Simulation summary

Within B2GP-PLYP-D3(BJ)//ωB97X-D3(BJ), the OH⁺ + TaF3 + 2e⁻ fragmentation channel of gas-phase TaF3(OH) under electron impact (remark: not checked against measurements) is found to have a thermochemical threshold energy at 0 K of 17.67 eV.
Within optB86b-vdW, WSe2 (5 ML, layer sequence AbA BcB AbA BcB AbA) (sites lettered from the bottom, anions in capitals) (remark: not checked against measurements) is found to have a mean electrostatic potential at layer 2's atoms minus layer 1's (from the bottom) of -39.3 mV, a mean electrostatic potential at layer 3's atoms minus layer 2's (from the bottom) of 47.7 mV, a mean electrostatic potential at layer 4's atoms minus layer 3's (from the bottom) of -47.7 mV and a mean electrostatic potential at layer 5's atoms minus layer 4's (from the bottom) of 39.3 mV.
Pd_Ta in a-Ta50Si20N30 (mean over sites) was studied in RPBE on r²SCAN geometries (remark: not checked against measurements; a learned potential made the glass; sites were chosen for an easy hop of the host's atom), where its binding energy to a neighbouring Ta vacancy (positive if they attract) equals 0.16 eV, its barrier to hop into a neighbouring Ta vacancy equals 0.50 eV and its activation energy of the vacancy hop relative to Ta's own (barrier difference less binding) equals -1.27 eV.
the aqueous equilibrium [Au(H2O)4]³⁺ + C6H4N3⁻ ⇌ [Au(C6H5N3)(OH)(H2O)2]²⁺ + H2O (ligand, in any protonation state: benzotriazole) was studied in ωB97M-V/SMD//B3LYP-D4 with 12 explicit outer waters plus a DLPNO-CCSD(T) correction found without them (remark: the same calculation in ωB97M-V/SMD missed its lab check; the method's mean absolute error on like measurements is 2.3 log units), where its log10 of the binding constant at 25 °C equals 22.3.
the wet-etch step in which aqueous H3O⁺ breaks the Si-Cl bond of Si(SiH3)3-Cl (a model cluster for silicon previously etched with a halogen) by acid hydrolysis (3 further explicit waters, etchant at 1 mol/L, associative path) was studied in r²SCAN-D4/SMD//B3LYP-D4 (remark: this method missed its lab check; the change with temperature is unreliable; probably too high, as the hydronium must stay beside the bond), where its log10 of the Eyring rate per bond in s⁻¹ (80 °C, 1 mol/L of etchant) equals 0.0 and its log10 of the Eyring rate per bond in s⁻¹ (160 °C, 1 mol/L of etchant) equals 0.4.
Within RPBE, Nb segregant at the Ta-terminated Mo(110)/WC-type TaN(0001) coincidence interface (one solute atom per 1.05 nm², matched at 15:14 surface cells, rotated by 0.4°, TaN strained by 1.4% and -0.7%) (remark: the same calculation in r2SCAN missed its lab check; an idealized interface, with no sites tried inside the TaN) is found to have a Rice-Wang change in the work of separation per solute atom (negative if embrittling) (solute on the Mo fracture surface) of -0.20 eV.
An In atom (bonded to 5 O and 1 H; to 6 O without the defect; 2.19 Å from the defect) at an O vacancy holding one H (charge -1; as H on metal; the missing O was bonded to 2 In and 1 Ga; nearest metals Ga at 1.8 Å, In at 2.2 Å, In at 2.5 Å, Ga at 3.2 Å and In at 3.5 Å) in InGaZnO4 in a low-density amorphous state at 5.24 g/cm³ was studied in DFT (r2SCAN) (remark: such values missed their lab check, which had only other elements; a learned potential made the glass; metals trap two of the electrons, and in HSE06 such forms are almost never as stable as charge +1; includes a lasting rearrangement of the glass), where its quadrupole coupling C_Q of ¹¹⁵In equals -164 MHz and its field-gradient asymmetry η equals 0.62.
Within scalar-relativistic PBE0, the C–Se pair (neutral atoms, isolated) (lowest electronic state found, classical scattering by the repulsive part of the potential, by centre-of-mass energy) (remark: not checked against measurements) is found to have a momentum-transfer cross section (at 100 eV) of 2.36 Å², a momentum-transfer cross section (at 300 eV) of 1.31 Å², a momentum-transfer cross section (at 1000 eV) of 0.593 Å² and a momentum-transfer cross section (at 3000 eV) of 0.250 Å².
the wet-etch step in which aqueous HF2⁻ breaks the Si-H bond of the silicon model cluster SiH(SiH3)2-H (1 further explicit water, etchant at 1 mol/L, associative path) was studied in LC-ωPBE-D3(BJ)/SMD//B3LYP-D4 (remark: this method missed its lab check; B3LYP-D4 and ωB97M-V disagree, so the saddle may be misplaced; with so few waters the separated reactants lie too high, so the etchant seems too reactive), where its Gibbs energy barrier at 25 °C (largest rise from the reactants or any minimum reached first) equals 97.0 kJ/mol and its log10 of the Eyring rate per bond in s⁻¹ (25 °C, 1 mol/L of etchant) equals -4.2.
gaseous HfClBr (name: bromochlorohafnium) was studied in binary-encounter-Bethe (BEB) theory on Hartree-Fock orbitals with an ωB97M-V threshold (remark: not checked against measurements; Hartree-Fock's electronic state may differ from DFT's; spin-contaminated), where its total electron-impact ionization cross section at 70 eV equals 11.8 Å², its total electron-impact ionization cross section at 100 eV equals 11.1 Å², its total electron-impact ionization cross section at 200 eV equals 8.38 Å², its total electron-impact ionization cross section at 500 eV equals 4.75 Å² and its total electron-impact ionization cross section at 1000 eV equals 2.84 Å².
Within r²SCAN+rVV10, Ti-alloyed polar Pca2₁ Hf0.5Zr0.5O2 with Ti on 12.5% of cation sites ((001) film at 0% biaxial strain, one quasi-random Hf14Zr14Ti4O64 cell) is found to have a mean Born effective charge of Ti of 5.29 e, a mean Born effective charge of Hf of 5.31 e, a mean Born effective charge of Zr of 5.37 e and a mean Born effective charge of O of -2.67 e.
A K_In center in c-indium sesquioxide (S6-symmetric In site, charge -2) was studied in DFT-PBEsol (remark: rough, as an atom is too loosely held to be harmonic), where its on-site force constant of K (softest direction) equals 3.2 eV/Å², its on-site force constant of K (intermediate direction) equals 8.7 eV/Å² and its on-site force constant of K (stiffest direction) equals 8.7 eV/Å².
the reaction cyclo[CCCHCHCH]* → CCHCHCHC* on Ru/Si-terminated CsCl-type RuSi(110) was studied in r²SCAN+rVV10//rev-vdW-DF2 (remark: the same calculation in rev-vdW-DF2 missed its lab check), where its activation barrier from the adsorbed reactant equals 0.88 eV.
Within r²SCAN+rVV10, an unsupported (011) nanosheet comprising 8 cationic layers of orthorhombic Pca21-Hf0.5Zr0.5O2 (polar axis c, Hf and Zr in alternate planes, with 3 × (O replaced by 2 F) on each face per 37 Å² cell) (remark: not checked against measurements) is found to have a polar displacement in the film's middle as a share of the bulk's (along the bulk's direction) of 73 %, a polar displacement of the cations relative to the anions in the film's middle (in-plane magnitude) of 0.196 Å and a polar displacement of the cations relative to the anions in the film's middle (toward the positive face) of 0.105 Å.
Within ωB97M-V//r²SCAN+rVV10, aniline adsorbed on dehydrated surface of amorphous SiO2 bearing strained, exposed Si centers and 1.4 free OH groups per square nanometer (1.45 nm² cell) (remark: not checked against measurements; one patch of a glass that a learned potential made; the slab has a lower form) is found to have a molecular adsorption energy (negative if bound) of -1.86 eV.
the reaction Ti(C6H6)2* → Ti(C6H6)* + C6H6* on Si-terminated C54-TiSi2(111) precovered with 17.6 Si per nm² (1.82 nm² cell) was studied in optB88-vdW//rev-vdW-DF2 (remark: this method puts whole depositions too far uphill; the surface itself rearranges; the layer rearranges into a lower form than its reference; an adsorbed state may be short-lived; the layer is metastable), where its reaction energy (each species adsorbed separately) equals -1.44 eV.
A surface Ti atom (bonded to 5 N, and to C of the adsorbate; 0.1 Å below the adsorbate-free surface's top heavy atom) beside intact adsorbed AlMe2Cl on clean TiN(100) (coverage 0.86 per nm²) was studied in PBEsol ΔSCF on r²SCAN+rVV10 geometries (remark: its lab check passed, but had no case like this; its calibration, in a metal, may not carry over), where its core-level Ti 2p3/2 binding energy (from the Fermi level, calibrated to one measured line) equals 454.80 eV.
Within DFT (r2SCAN), the Σ11 (995)/(-3 -3 13)[1-10] asymmetric tilt grain boundary in fcc Al (remark: a lower structure may exist) is found to have a shortest Al-Al distance of 2.59 Å.
γ-cuprous chloride was studied in rev-vdW-DF2 (remark: not checked against measurements; has imaginary modes), where its harmonic free energy of formation at 200 °C (from solid Cu and Cl2 gas at 1 bar) equals -0.357 eV/atom, its harmonic free energy of formation at 300 °C (from solid Cu and Cl2 gas at 1 bar) equals -0.330 eV/atom and its harmonic free energy of formation at 400 °C (from solid Cu and Cl2 gas at 1 bar) equals -0.304 eV/atom.
Within hybrid DFT (HSE06), a Sb_Ti center in rutile (titania) (remark: a further charge may be stable; this method missed its lab check) is found to have a highest stable charge of 1 e and a lowest stable charge of 0.00 e.
Within RPBE on rescaled rev-vdW-DF2 geometries, subsurface O_i in Ir(111) (the most weakly bound atom of an adsorbed layer of 5.2 O atoms/nm² (3 per cell), with the others left on the surface, most stable site up to 2.15 Å deep) (remark: the same calculation in rev-vdW-DF2 missed its lab check on pure metals) is found to have an energy relative to O on the surface of 2.87 eV.
Within DFT (r2SCAN), a Ga atom (neighbours O at 1.78, 1.83, 1.87 and 1.88 Å; nearest metal In at 3.01 Å) in amorphous In-Ga-O with In:Ga = 3:1 (defect-free, quenched sample 4) (remark: not checked against measurements; a learned potential made the glass) is found to have an initial-state Ga 1s binding-energy shift (relative to its element's mean in the defect-free film) of 0.06 eV.
Within DFT (r2SCAN), O migration by the interstitial mechanism in CuAu-I ordered InGaAs2 (space group P-4m2) (an ordered alloy, path: the lowest for long-range travel within one plane, charge 0) (remark: a rival form or path lies close; not checked against measurements) is found to have a migration volume (positive if pressure raises the barrier) of 1.1 Å³, a slope of the migration barrier with tensile biaxial strain in the (001) plane of -39 meV/% and a slope of the migration barrier with tensile strain under uniaxial stress along [100] of the tetragonal cell of -19 meV/%.
Within a collision-limit estimate on r²SCAN-D4//PBE0-D3(BJ), the gas-phase reaction Ir(thd)(cod) → Ir(cod) + thd (cod: 1,5-cyclooctadiene, thd: 2,2,6,6-tetramethyl-3,5-heptanedionato) (remark: not checked against measurements) is found to have a log10 of an upper bound on the high-pressure rate constant in s⁻¹ (200 °C) of -32.6, a log10 of an upper bound on the high-pressure rate constant in s⁻¹ (300 °C) of -23.0 and a log10 of an upper bound on the high-pressure rate constant in s⁻¹ (400 °C) of -16.2.
HCOO on Mo(111) (1.2 nm² cell) was studied in optB88-vdW//rev-vdW-DF2, where its mean formation energy per adsorbate (0.8 per nm², against H2O(g), CH4(g) and H2(g)) equals -0.41 eV, its mean formation energy per adsorbate (2.5 per nm², against H2O(g), CH4(g) and H2(g)) equals -0.48 eV, its mean formation energy per adsorbate (5.0 per nm², against H2O(g), CH4(g) and H2(g)) equals -0.48 eV, its mean formation energy per adsorbate (5.8 per nm², against H2O(g), CH4(g) and H2(g)) equals -0.43 eV, its mean formation energy per adsorbate (7.5 per nm², against H2O(g), CH4(g) and H2(g)) equals -0.11 eV and its mean formation energy per adsorbate (8.3 per nm², against H2O(g), CH4(g) and H2(g)) equals 0.16 eV.
Within r²SCAN+rVV10//rev-vdW-DF2, the reaction SiHCl* → SiH* + Cl* on Si-terminated hexagonal MoSi2(10-11) (remark: not checked against measurements) is found to have a reaction energy (each species adsorbed separately) of -0.62 eV.
The reaction SiH2(g) + H* → SiH3* (insertion in a surface bond) at a surface Si atom on hydrogen-covered silicon (001)-2×1 surface with its in-plane lattice parameter changed by −3.0% (2.22 nm² cell) was studied in ωB97M-V//r²SCAN+rVV10 (remark: not checked against measurements; a structure isn't fully relaxed), where its adsorption energy before reaction (negative if bound) equals -0.93 eV and its reaction energy (from the separated reactants to the product) equals -2.68 eV.
Within r²SCAN + Boltzmann transport with a constant mean free path, Pd3Tl2Se2 (space group R-3m) (r2SCAN structure) (remark: not checked against measurements) is found to have a transverse orbital magnetoresistance Δρ/ρ (averaged over three axes, with field times mean free path at 100 T nm) of 2.9 %, a transverse orbital magnetoresistance Δρ/ρ (averaged over three axes, with field times mean free path at 1000 T nm) of 75 %, a longitudinal orbital magnetoresistance Δρ/ρ (averaged over three axes, with field times mean free path at 100 T nm) of 1.5 % and a longitudinal orbital magnetoresistance Δρ/ρ (averaged over three axes, with field times mean free path at 1000 T nm) of 30 %.
gaseous Ti(OH) (name: hydroxotitanium) was studied in binary-encounter-Bethe (BEB) theory on Hartree-Fock orbitals with an ωB97M-V threshold (remark: not checked against measurements; Hartree-Fock's electronic state may differ from DFT's; a ground state's spin is unsure), where its peak total electron-impact ionization cross section equals 6.28 Å² and its electron energy at the peak of the ionization cross section equals 68 eV.
Within LAK on r²SCAN geometries, an O atom (neighbours Zn at 1.94 Å (which has 4 O), In at 2.11 Å (5 O), In at 2.17 Å (6 O), In at 2.17 Å (6 O); 2.59 Å from the defect) at interstitial H (charge 0; as H on metal; nearest metals Zn at 1.7 Å, In at 2.7 Å, In at 2.7 Å, In at 2.8 Å and In at 3.0 Å) in amorphous In-Ga-Zn oxide (In:Ga:Zn = 4:1:1) (remark: a learned potential made the glass; this form is never the stable one in HSE06) is found to have an isotropic ¹⁷O hyperfine coupling of -23.0 MHz, a principal ¹⁷O hyperfine value (smallest in size) of -13.3 MHz, a principal ¹⁷O hyperfine value (middle in size) of -13.6 MHz and a principal ¹⁷O hyperfine value (largest in size) of -42.2 MHz.
Within r²SCAN+rVV10//rev-vdW-DF2, Si2 on the Al-terminated (110) surface of Al3Ti (remark: the same calculation in rev-vdW-DF2 missed its lab check) is found to have a formation energy (against SiH4(g) and H2(g)) of -0.17 eV.
substitutional O at one Te site next to a vacant Te site in the same Te plane of freestanding single-layer 2H-MoTe2 was studied in rev-vdW-DF2, where its most stable charge with Fermi level in mid gap equals 0.00 e.